First-principles data

1. orthorhombic TiTaHfO6 [Imm2, No. 44]: MACE-MPA-0 (machine-learned potential) average volume per atom 10.3 Å3/atom
2. MoNiSi [F-43m], on the lattice of TaNiSi: PBEsol N(E) within ~0.2 eV of EF 0.962 states/eV per atom, mean Fermi velocity ⟨vF⟩ 1.883 10⁵ m/s, spin polarisation in the vicinity of the Fermi level 24.54 %, largest on-site spin moment 0.917 μB
3. Mo3Ti [Pm-3n]: EAM (force field) GH 110.3 GPa, E_VRH 284.7 GPa, elastic modulus C11 417.9 GPa, elastic modulus C12 131.7 GPa, elastic modulus C44 92.53 GPa, VRH Poisson's ratio 0.291
4. rhombohedral Mn3ZnMgLiO8 [R3m, No. 160], -2.25% (0001) biaxial strain: PBEsol length of lattice vector a 5.588 angstrom, lattice parameter c 14.73 angstrom, crystal density 4.870 g/cm^3, mean distance to the closest neighbouring atom 1.900 angstrom, min. Mg–1NN distance 2.022 angstrom, d_max from Mg to its first coordination shell 2.031 angstrom